gas-phase dissociative ionization e⁻ + TiCl3(NMe2) → TiCl2(NMe2)⁺ + Cl + 2 e⁻ by r²SCAN-D4//ωB97X-D3(BJ) (remark: not checked against measurements) -> 0 K thermochemical threshold energy 11.75 eV
a-InGaZnO4 (low density, 5.53 g/cc), Ga atom (bonded to 5 O; 3.67 Å from the defect) at interstitial H (charge -1; as H on metal; nearest metals In at 1.9 Å, In at 2.0 Å, Zn at 2.2 Å, Ga at 3.2 Å and Zn at 3.3 Å) by DFT (r2SCAN) (remark: such values missed their lab check; a learned potential made the glass; usually not the lowest form at this charge) -> ⁷¹Ga QCC (C_Q) -23.0 MHz, EFG asymmetry parameter η 0.39
Ta2N (P-31m, #162), Cl(i) migration, in its equilibrium configuration Cl kicks out a host N atom and occupies its site by r²SCAN+rVV10 on rescaled r²SCAN geometries (remark: not checked against measurements; the lowest interstitial has a host atom off its site, which may take a high barrier to reach; the small cell strains the saddle, raising its energy; reaching this path from the most stable site may cost more) -> Em in the (001) plane (w/o ZPE) 0.56 eV, energy barrier to diffusion parallel to the (001) plane with zero-point vibrational energy from r2SCAN 0.54 eV
reaction of MoO2F2 with HCOOH to form MoO2(HCOO)F and HF in the gas phase by collision-limit rate theory on CCSD(T)//ωB97X-D3(BJ) (remark: the same calculation in ωB97M-V missed its lab check on rates; no saddle was found, and the real rate may be far lower; a second search found a slower path, over a saddle) -> upper-bound log₁₀[k∞(100 °C)/(cm³ molec⁻¹ s⁻¹)] -10.7, upper-bound log₁₀[k∞(200 °C)/(cm³ molec⁻¹ s⁻¹)] -10.7, upper-bound log₁₀[k∞(300 °C)/(cm³ molec⁻¹ s⁻¹)] -10.6, upper-bound log₁₀[k∞(400 °C)/(cm³ molec⁻¹ s⁻¹)] -10.6
cobalt at a Σ7 (321)[-111] symmetrical tilt grain boundary in body-centered cubic tungsten, substituted for W, areal solute concentration 1.06 atoms/nm² by DFT (LDA) (remark: the functionals differ on the solute's moment) -> magnetic moment of the Co solute 0.00 Bohr magnetons
a-SiO2 with an OH site density of 4.1 sites/nm², reaction O-H* + Ru(EtCp)2 → O-Ru(EtCp)* + EtCpH (Ru(EtCp)2 = bis(ethylcyclopentadienyl)ruthenium) at a full inhibitor layer of acetic acid (bound by AcOH + OH* → C2H3O2* + H2O; 3.4 per nm²), less one molecule per cell,, 1.45 nm² periodic slab, gas held at 10 Pa by transition-state theory on HSE06-D3(BJ)//r²SCAN+rVV10 (remark: not checked against measurements; one patch of a glass that a learned potential made; the slab has a lower form; with estimated vibrations) -> log10 of the site-normalized net reaction rate in s⁻¹ at 150 °C, with competing channels neglected -21.0, log10 of the site-normalized net reaction rate in s⁻¹ at 250 °C, with competing channels neglected -17.6, log10 of the site-normalized net reaction rate in s⁻¹ at 350 °C, with competing channels neglected -15.3
an isolated pair of neutral Ar and Y atoms, lowest electronic state found, relative to the separate atoms by scalar-relativistic ωB97M-V (remark: not checked against measurements) -> interaction potential at an internuclear distance of 0.25 Å 7693.3 eV, interaction potential at an internuclear distance of 0.3 Å 5045.1 eV, interaction potential at an internuclear distance of 0.35 Å 3513.3 eV, interaction potential at an internuclear distance of 0.4 Å 2512.9 eV, interaction potential at an internuclear distance of 0.45 Å 1786.5 eV, interaction potential at an internuclear distance of 0.5 Å 1303.9 eV
second transition state in the aqueous cleavage of the In-O bond of In(OH)2(H2O)-OZn(OH)(H2O)2 (a cluster model of an oxide of In, Ga, Zn or Sn, such as IGZO or ITO) by HCl, 3 further explicit waters, etchant at 1 mol/L, its parts already together, a path on which the metal first binds the new group; at this point: H transfer by ωB97M-V/SMD//B3LYP-D4 -> Wiberg bond index of the In–O bond to the leaving group 0.25, IAO charge on the central In atom 1.45 e, IAO atomic charge on the departing O atom -0.89 e
wurtzite AlN:La with 8.33% cation substitution and La columns running along the c axis, Al44La4N48 supercell, zero stress, monodomain by hybrid DFT (HSE06) (remark: not checked against measurements) -> stiffness tensor element c11 344 GPa, stiffness tensor element c12 137 GPa, stiffness tensor element c13 99 GPa, stiffness tensor element c33 388 GPa, stiffness tensor element c44 98 GPa
zinc-blende GaP (F-43m), Al migration by the interstitial mechanism, path: the lowest for long-range travel, charge +1 by DFT (PBEsol) (remark: a rival form or path lies close; not checked against measurements) -> activation volume for migration (positive when the barrier increases with pressure) 3.2 Å^3, rate of change of the diffusion barrier with equibiaxial tensile strain in the (001) plane -19 meV/%, minimum strain derivative of the migration barrier over orientations, uniaxial stress along [110] (tensile strain positive) -45 meV/%, maximum strain derivative of the migration barrier over orientations, uniaxial stress along [110] (tensile strain positive) 27 meV/%
cyclo[CCCCHCH(O)CH](ads) on Mo(110) by RPBE//rev-vdW-DF2 (remark: the same calculation in rev-vdW-DF2 missed its lab check; some starts fell apart, so it may be short-lived) -> ΔEf (vs. H2O(g), CH4(g), H2(g)) 8.28 eV
aqueous-phase rupture of the Ta–N linkage in TaO(OH)2-NHTaO(OH)2, a molecular model of surface-oxidised tantalum nitride, by H2O2 whose O–O bond stays unbroken, pathway with the entering group first bound to the metal, at 1 M etchant with 3 more explicit waters by ωB97M-V/C-PCM//B3LYP-D4 (remark: this method missed its lab check; the change with temperature is unreliable; rough, as its top isn't a saddle; the metal has fewer neighbors than in many solids, so may react far more easily than its film; the metal may hold too few waters; ωB97M-V's barriers on metals are below measured ones; forms with a further bridge, which can be much lower, were left out) -> log₁₀(k_TST/s⁻¹) per bond (80 °C, [etchant] = 1 M) 8.0
single N-for-O substitution in an amorphous oxide with cation composition In:Ga:Zn = 3:1:1, parent site O, CN = 3: Zn 1.91 Å, In 2.02 Å, In 2.03 Å, Fermi level: CBM, references: ½N2, ½O2 by HSE06 (relaxed in HSE06) (remark: a learned potential made the glass; not checked against measurements, and a related check on crystals missed; one site in one model) -> formation energy of the defect in the +1 charge state 5.11 eV, formation energy of the defect in the 0 charge state 4.70 eV, formation energy of the defect in the -1 charge state 4.10 eV
WSi2 (I4/mmm, #139), substrate-free layer, 0.68 nm thick, parallel to the (110) plane, slab of 3 atomic layers, ordered N adlayer (5.6 atoms/nm²) on the top surface, 300 K, transport along [1-1-1], projected onto atomic spheres by DFT (r2SCAN) -> ballistic conductance fraction on the N adatoms 4.7 %, ballistic conductance projected onto layer 1 from the top (W + Si), normalized to the total 33.4 %, ballistic conductance projected onto layer 2 from the top (W + Si), normalized to the total 22.3 %, ballistic conductance projected onto layer 3 from the top (W + Si), normalized to the total 39.6 %
gaseous Zr(OH)4, name: tetrahydroxozirconium by r²SCAN-D4//ωB97X-D3(BJ) (remark: not checked against measurements) -> vertical ionization potential 10.05 eV, first adiabatic ionization energy 9.94 eV
amorphous In-Ga oxide (In:Ga = 3:1), In atom (neighbours O at 2.11, 2.13, 2.24, 2.43, 2.63 and 2.63 Å; nearest metal Ga at 2.96 Å; 1.92 Å from the defect) with the most spin in its sphere at an O vacancy (charge +1; the missing O was bonded to 3 In and 1 Ga; nearest metals Ga at 1.7 Å, In at 1.9 Å, In at 2.4 Å, In at 3.2 Å and Ga at 3.4 Å) by LAK on r²SCAN geometries (remark: not checked against measurements; a learned potential made the glass; it may ionize in a larger cell; the isotropic part lacks core polarization; this form is never the stable one in HSE06) -> A_iso(¹¹⁵In) 2774 MHz, ¹¹⁵In A-tensor principal value (smallest by absolute value) 2707 MHz, ¹¹⁵In HFCC (intermediate-magnitude principal component) 2710 MHz, ¹¹⁵In hyperfine interaction along the principal axis of strongest coupling 2907 MHz